Computed values

| crystal | space group | case | theory | remark | result |
|---|---|---|---|---|---|
| L10 TiRh(001) surface | - | half a plane of Rh termination above Ti | r2SCAN meta-GGA | - | tensile surface stress τ averaged over in-plane directions 1.3 N/m |
| tetragonal LaOF(001) surface | - | half a plane of F termination above La, from the bulk band edges | r2SCAN meta-GGA | - | electron affinity χ 1.9 eV |
| U4Tc7Si6(100) surface | #229 | U4Tc2 termination above Si and, on the other side, Si termination above Tc5Si4 | r2SCAN meta-GGA | - | mean specific surface energy 2.31 J/m2; average isotropic surface stress (positive = tensile) 3.0 N/m |
| AcCl3(12-30) surface | #176 | Cl termination above Cl, Ac and 2 Cl, from the bulk band edges | r²SCAN+rVV10 | - | electron affinity χ 2.6 eV |
| cubic BAs | - | As-C pair (As_{B}–C_{As}) | HSE06 hybrid DFT | As_B–C_As(+1) can rearrange into a lower defect; As_B–C_As can rearrange into a lower defect | binding energy of the complex for p-type limit, E_F = E_v (energy released on pairing) 1.91 eV; binding energy of the complex for E_F = E_v + E_g/2 (energy released on pairing) 1.83 eV |
| HfZrO4 | #7 | Mg-Si pair (Mg_{Hf}–Si_{Hf}), an ordered alloy | HSE06 hybrid DFT | the host may rearrange around Mg_Hf–Si_Hf(+1); a lower state of Mg_Hf–Si_Hf(+1) may be missing; the host may rearrange around Mg_Hf–Si_Hf(0) | (+1/0) charge transition level above the VBM 0.72 eV; (+1/0) charge transition level below the CBM 4.86 eV |
| β-Si3N4 | P63/m | C on N's site next to Mg on Si's site | HSE06 hybrid DFT | C_N–Mg_Si(+3) can rearrange into a lower defect; C_N–Mg_Si can rearrange into a lower defect | (+3/+2) charge transition level above the VBM 0.05 eV; (+3/+2) charge transition level below the CBM 5.73 eV |
| Co2GaAl | P4/mmm | (001) surface, ending in half a plane of GaAl over 2 Co | r2SCAN meta-GGA | - | magnetic moment within the atomic spheres of the uppermost Co atoms 1.16 μB |
| cubic InP | #216 | S-vacancy pair (S_{P}–Va_{P}) | HSE06 hybrid DFT | the host may rearrange around S_P–v_P(0) | μ_spin(q = 0) 0 μB |
| GaAl4Sb5 | Imm2 | Sb on Al's site, site 4d at 0 0.4 0.0, in the growth that favours it most | r²SCAN+rVV10 with HSE06 band edges | - | formation energy at the VBM for charge state +2 0.34 eV; formation energy at the VBM for charge state +1 0.78 eV; formation energy at the VBM for charge state 0 1.64 eV; formation energy at the VBM for charge state -1 3.15 eV; formation energy at the VBM for charge state -2 4.74 eV; formation energy at the VBM for charge state -3 6.97 eV |
| GexAg1−xS (x = 0.625) | #62 | configurationally random alloy | r²SCAN+rVV10 | - | average Ge–S nearest-neighbor distance 2.63 angstrom; average Ag–S nearest-neighbor distance 2.71 angstrom |
| 4H-SiC | - | As interstitial | r²SCAN with HSE06 band edges | further charges may be stable | PL FWHM (300 K, electron capture, initial charge +2) 0.52 eV |
| ScTiSbO6 | #163 | N replacing O | r²SCAN with HSE06 band edges | further charges may be stable | luminescence band width at room temperature for capture of a hole by the defect with charge -1 0.67 eV |
| AgZnPO4 | #4 | F replacing O, site 2a at 0.33 0.47 0.16 | r²SCAN with HSE06 band edges | - | (+1/−1) charge transition level above the VBM 3.15 eV; (+1/−1) charge transition level below the CBM 0.74 eV |
| Ag2Co3(P2O7)2(001) surface | #2 | O termination above Ag, from the bulk band edges | HSE06 hybrid DFT | - | ionization potential (IP) 7.0 eV |
| NaCaAsO4(010) surface | #62 | half a plane of Na termination above O, from the bulk band edges | HSE06 hybrid DFT | - | ionization potential (IP) 7.3 eV |